| Formula | Space group | Case | Method | Electron band mass [mₑ] |
|---|---|---|---|---|
| C<sub>18</sub>H<sub>16</sub>S<sub>2</sub> | P2<sub>1</sub>/c | under 3 GPa pressure | PBEsol+D3 | 2.27 |